CuPt2ScLa in I-4m2 by r2SCAN -> resistivity times mean free path along worst axis 18.8 ×10⁻¹⁶ Ω m²
CdRbB3O6 in C2/c by r2SCAN -> energy of formation -2.34 eV/atom
Al2Au4Sr in I4/mmm by r2SCAN -> bulk modulus 106 GPa
ScY7O12 in C2/c by r2SCAN -> elastic constant (C11) 248 GPa, elastic constant (C12) 113 GPa, elastic constant (C13) 95.1 GPa, elastic constant (C22) 227 GPa, elastic constant (C23) 112 GPa, elastic constant (C33) 242 GPa
CuCoBa2N in P4/mmm by r2SCAN -> mean spins with what they induce (Co) 1.05 μB
YbNiSn in Pnma by r2SCAN -> states at Fermi level with spin-orbit coupling 2.05 per eV per atom
BiLa2NF in I-4m2 by r2SCAN -> states at the Fermi level per eV per atom of its element (La 5d) 0.062, states at the Fermi level per eV per atom of its element (La 4f) 0.024, states at the Fermi level per eV per atom of its element (Bi 6s) 0.011, states at the Fermi level per eV per atom of its element (Bi 6p) 0.56, states at the Fermi level per eV per atom of its element (N 2p) 0.050, states at the Fermi level per eV per atom of its element (F 2p) 0.003
Ga3Ag2Mg2 in C2/m by r2SCAN -> shear modulus 20.2 GPa, Young's modulus 55.3 GPa, Poisson ratio 0.37, density 6.10 g/cm³, hydrostatic bulk modulus 70.0 GPa, universal anisotropy index 2.3
In6ZrY in P4/mmm by r2SCAN -> states at the Fermi level 0.35 per eV per atom
Ir6CoCr in P-6m2 by r2SCAN -> unscreened plasma energy of free electrons 5.82 eV, least unscreened plasma energy over polarisations 5.70 eV, sunlight absorbed by an opaque piece 32 %, daylight through a 10 nm film 9 %, width of hyperbolic range 0.00 eV, mean interband ε2 from 800 to 2500 nm 51
Ag2Mg3La2 in C2/m by r2SCAN -> electrons per atom (filled shells, La 5d) 2.7, band centre from the Fermi level (filled shells, La 5d) -1.47 eV, electrons per atom (filled shells, La 4f) 0.1, band centre from the Fermi level (filled shells, La 4f) -1.27 eV, electrons per atom (filled shells, Ag 4d) 9.8, band centre from the Fermi level (filled shells, Ag 4d) -5.31 eV
Ca2Sr3Ba3 in Immm by r2SCAN -> mean Bader charge (Ba) 0.50 e, mean Bader charge (Sr) 0.06 e, mean Bader charge (Ca) -0.84 e